When the point defect As_Si in MgLaPdSi2 (magnesium lanthanum palladium silicide) [I-4m2, #119] (1 of 10 replaced) is calculated with optB88-vdW, the electronic density of states near the Fermi level (within about 0.4 eV) is 0.245 states/eV per atom.
When Hf2SnSb3 [P-4m2] is calculated with LDA+SOC, the electronic density of states near the Fermi level (within about 0.4 eV) is 0.355 states/eV per atom.
We ran hybrid DFT (HSE06) on intermetallic Ir2AuZn3 [C2/m, #12] and found that its electronic density of states near the Fermi level (within about 0.4 eV) is 0.166 states/eV per atom.
When Mg2IrSi2 (magnesium iridium silicide) [P4/mbm, #127] is calculated with hybrid DFT (HSE06), the electronic density of states near the Fermi level (within about 0.4 eV) is 0.134 states/eV per atom.